First-principles data

Crystal & Symmetry & Method & Electrical resistivity at 300 K [μΩ-cm] \\
\hline
cubic Ta$_3$Al$_2$C & P4$_1$32, no. 213 & r2SCAN meta-GGA & 70.3 \\
CsPb12 & I4/mmm & r2SCAN meta-GGA & 110.2 \\
tetragonal Zr$_4$TaN$_4$ & I4/m, no. 87 & r2SCAN meta-GGA & 40.2 \\
monoclinic HfTi$_5$N$_5$ & C2/m, no. 12 & r2SCAN meta-GGA & 42.5 \\
monoclinic Ca$_2$Pt$_2$In & C2/c, no. 15 & r2SCAN meta-GGA & 30.1 \\
orthorhombic Er$_4$GaS$_2$ & Cmcm, no. 63 & r2SCAN meta-GGA & 93.3 \\
monoclinic ScHf$_5$N$_5$ & C2/m, no. 12 & r2SCAN meta-GGA & 34.5 \\
monoclinic Ca$_5$ScO$_6$ & C2/m, no. 12 & DFT (PBEsol) & 24.9 \\
orthorhombic Sr$_4$PdCu$_3$ & Pmm2, no. 25 & r2SCAN meta-GGA & 16.9 \\
rhombohedral HfZrCN & R3m, no. 160 & r2SCAN meta-GGA & 11.9 \\
tetragonal Mg$_2$RhAl$_4$Ge$_2$ & I4/mmm, no. 139 & r2SCAN meta-GGA & 28.7 \\
orthorhombic Sc$_5$Sn$_4$ & Cmce, no. 64 & r2SCAN meta-GGA & 43.2 \\
Ni3Ti-type HfPd$_3$ & - & r2SCAN meta-GGA & 11.9 \\
orthorhombic SrNiAl$_4$ & Cmcm, no. 63 & DFT (PBEsol) & 18.2 \\
Ba3Pt7B2 & R-3m & DFT (PBEsol) & 24.4 \\
Sr2ZnGeSi2 & Pmm2, No. 25 & r2SCAN meta-GGA & 50.6 \\